First-principles data

- Hf3ZrO8 (space group P-42m): DFT-PBEsol static dielectric constant 72.0
- Co5Pt4 (space group I4/mmm, No. 139): DFT (r2SCAN) magnetic moment 1.28 μB per atom
- NaAlGe3 (space group Pnma, No. 62): HSE06+D3 calculated band gap 0.00 eV
- pyrite-type ZnSe2 (space group Pa-3), temperature: 600, bands: hse06, carriers: electrons, doping: 19: phonons at Γ and the response to a field (r2SCAN+rVV10) static permittivity, as AMSET was given it 19.8, polar phonon's effective energy 22 meV